Simulation summary

Calculations on the nickel cadmium arsenide Ni4CdAs2 (space group P42/mnm, tetragonal) with r2SCAN yield a net moment of 0.00 μB per atom. Calculations on SrLu2O4 (space group Pnma) with r2SCAN+rVV10 yield a net moment of 0.00 μB per atom. Calculations on Nb3Ru2CuSn3 (space group Imm2) with r2SCAN yield a volume of 19.4 Å³ per atom. Calculations on the barium silver silicide BaAg2Si2 (space group I4/mmm, tetragonal) with PBE yield a density of 6.18 g/cm³, an energy above competing phases of 6 meV/atom, a cohesive energy of 3.48 eV/atom and a states at Fermi level of 0.37 per eV per atom. Calculations on the (110) surface of NbIrPt (space group Imm2) with r2SCAN yield a work function of 4.85 eV. Calculations on a (10-12)-oriented surface of lanthanum platinum phosphide LaPtP (space group P63/mmc, hexagonal) with r2SCAN+rVV10 yield a surface energy of 1.49 J/m². With r2SCAN, we obtain for a (112)-oriented surface of strontium platinum antimonide SrPt2Sb2 (space group P4/nmm, tetragonal) a work function of 3.97 eV. With r2SCAN, we obtain for Pr2ScPt2 intermetallic (space group C2/m, monoclinic) a volume of 24.9 Å³ per atom. With HSE06, we obtain for potassium orthostannate (space group P-1, triclinic) a computed band gap of 4.01 eV. With RPBE, we obtain for the (11-21) surface of LaPdIn (space group P-62m) (remark: on the LaPd side of (11−21), nearest to La and Pd) an energy of N2's fragments side by side in RPBE of -0.05 eV. With r2SCAN, we obtain for Eu2Co2SiN (space group Immm, orthorhombic) a computed band gap of 0.00 eV. With an independent-particle absorption spectrum (r2SCAN, shifted to HSE06's gap), we obtain for CdSO4 (space group Cmcm) (gap: HSE06, wavelength: 589, thickness: 500) a Abbe number of 67.6.